Simulation summary

crystal, symmetry, system, functional, remark, result
Pd7BiTe2(100) surface, No. 139, 4.3 Å thick, r²SCAN, -, γ_surf 0.79 J/m^2
Mg3Cd3STe5, P3m1, "Ga substituting for Cd (next to 3 S and 1 Te), 1 in 12", HSE, doubtful, calculated widest band gap in the vicinity of the Fermi level 0.326 eV; total spin moment ms of the cell 0.500 μ_B; maximum site-projected spin moment 0.146 μ_B